DFT results

With r2SCAN+rVV10, we obtain for Pca21 HfO2(110) on Pm-3m RuAl(110) (remark: an idealized interface; this method failed its lab check) a frozen-ion inverse interfacial capacitance of -0.4 m²/F and a frozen-ion interfacial contribution to the equivalent oxide thickness of -0.1 Å.
With r2SCAN+rVV10, we obtain for Pnma LaLuO3(100) on Fm-3m Au(110) (remark: an idealized interface; this method failed its lab check) a frozen-ion inverse interfacial capacitance of 1.2 m²/F and a frozen-ion interfacial contribution to the equivalent oxide thickness of 0.4 Å.
With r2SCAN+rVV10, we obtain for YF3 (010) [Pnma] deposited on Mo (110) [Im-3m] (remark: an idealized interface; this method failed its lab check) a frozen-ion inverse interfacial capacitance of -0.5 m²/F and a frozen-ion interfacial contribution to the equivalent oxide thickness of -0.2 Å.
Calculations on BaTiO3 (110) [P4mm] (distorted by relaxation) deposited on single-layer MoS2 with r2SCAN+rVV10 (remark: an idealized interface; this method failed its lab check) yield a frozen-ion inverse interfacial capacitance of 11.1 m²/F and a frozen-ion interfacial contribution to the equivalent oxide thickness of 3.8 Å.
With r2SCAN+rVV10, we obtain for Fm-3m MgO(100) on P42/mnm IrO2(110) (remark: an idealized interface; this method failed its lab check) a frozen-ion inverse interfacial capacitance of 1.4 m²/F and a frozen-ion interfacial contribution to the equivalent oxide thickness of 0.5 Å.
Calculations on YScO3 (001) [Pnma] deposited on SrRuO3 (100) [Pnma] with r2SCAN+rVV10 (remark: an idealized interface; this method failed its lab check) yield a frozen-ion inverse interfacial capacitance of 2.3 m²/F and a frozen-ion interfacial contribution to the equivalent oxide thickness of 0.8 Å.
With r2SCAN+rVV10, we obtain for YScO3 (100) [Pnma] deposited on Rh (110) [Fm-3m] (remark: an idealized interface; this method failed its lab check) a frozen-ion inverse interfacial capacitance of -0.5 m²/F and a frozen-ion interfacial contribution to the equivalent oxide thickness of -0.2 Å.
With r2SCAN+rVV10, we obtain for ZrO2 (101) [P42/nmc] deposited on Pd (111) [Fm-3m] (remark: an idealized interface; this method failed its lab check) a frozen-ion inverse interfacial capacitance of -0.1 m²/F and a frozen-ion interfacial contribution to the equivalent oxide thickness of 0.0 Å.
With r2SCAN+rVV10, we obtain for AlF3 (01-12) [R-3c] deposited on TaN (100) [Fm-3m] (remark: an idealized interface; this method failed its lab check) a frozen-ion inverse interfacial capacitance of -0.2 m²/F and a frozen-ion interfacial contribution to the equivalent oxide thickness of -0.1 Å.
Calculations on Pmc21 ScAlN2(110) on Im-3m W(110) with r2SCAN+rVV10 (remark: an idealized interface; this method failed its lab check) yield a frozen-ion inverse interfacial capacitance of -1.6 m²/F and a frozen-ion interfacial contribution to the equivalent oxide thickness of -0.6 Å.
With r2SCAN+rVV10, we obtain for Pmc21 AlGaN2(010) on Fm-3m TaN(100) (remark: an idealized interface; this method failed its lab check) a frozen-ion inverse interfacial capacitance of -0.3 m²/F and a frozen-ion interfacial contribution to the equivalent oxide thickness of -0.1 Å.
With r2SCAN+rVV10, we obtain for MgO (100) [Fm-3m] deposited on Rh (100) [Fm-3m] (remark: an idealized interface; this method failed its lab check) a frozen-ion inverse interfacial capacitance of -1.7 m²/F and a frozen-ion interfacial contribution to the equivalent oxide thickness of -0.6 Å.
With r2SCAN+rVV10, we obtain for YAlO3 (001) [Pnma] deposited on Rh (110) [Fm-3m] (remark: an idealized interface; this method failed its lab check) a frozen-ion inverse interfacial capacitance of -0.2 m²/F and a frozen-ion interfacial contribution to the equivalent oxide thickness of -0.1 Å.
With r2SCAN+rVV10, we obtain for SrF2 (111) [Fm-3m] deposited on NiAl (111) [Pm-3m] (remark: carriers leaked into the film; an idealized interface; this method failed its lab check) a frozen-ion inverse interfacial capacitance of -1.0 m²/F and a frozen-ion interfacial contribution to the equivalent oxide thickness of -0.3 Å.
With r2SCAN+rVV10, we obtain for Fd-3m C(100) on P63/mmc Ru(10-11) (remark: carriers leaked into the film; an idealized interface; this method failed its lab check) a frozen-ion inverse interfacial capacitance of -2.2 m²/F and a frozen-ion interfacial contribution to the equivalent oxide thickness of -0.8 Å.
With r2SCAN+rVV10, we obtain for BeO (10-10) [P63mc] deposited on IrO2 (101) [P42/mnm] (remark: an idealized interface; this method failed its lab check) a frozen-ion inverse interfacial capacitance of 1.0 m²/F and a frozen-ion interfacial contribution to the equivalent oxide thickness of 0.3 Å.